Calculated properties

clean (110) surface of InAs, reaction H2S(g) → SH* + H* (dissociative adsorption; SH goes to the In atom and H to the As atom) at two bonded surface atoms (bare In and bare As), surface supercell of 1.57 nm² by r2SCAN+rVV10 -> Bader charge of the reacting As atom at the transition state -0.67 e, Bader charge of the reacting In atom at the transition state 0.89 e, Bader charge of the reacting S atom at the transition state -0.34 e, Bader charge of the reacting H atom at the transition state 0.07 e